When a substitutional osmium impurity at the titanium site in rutile (TiO2) (net spin 2 μB at charge +2 and 3 μB at charge +1) is calculated with DFT-HSE06 (remark: depends on the cell's size; the host also self-traps holes; from an extrapolated curve; such barriers missed their lab check, and real ones can be far lower), the hole capture barrier E_b (classical, CCD, initial charge state q = +1) is 0.10 eV.